* tetragonal spinel ZnV2O4, Li-on-vanadium substitution, 1 in every 8 substituted: DFT-r2SCAN density of states within about 0.4 eV of the Fermi level 0.311 states/eV per atom, spin polarisation near the Fermi level -3.00 %, net spin moment of the cell 0.110 μB, largest spin moment on one atom 1.600 μB